1. Pd2Co2SiGe in P3m1: DFT-PBEsol electronic density of states near the Fermi level (within about 0.2 eV) 0.648 states/eV per atom
2. AlRhMo3Nb3 in Pmm2: r2SCAN+rVV10 electronic density of states near the Fermi level (within about 0.2 eV) 1.163 states/eV per atom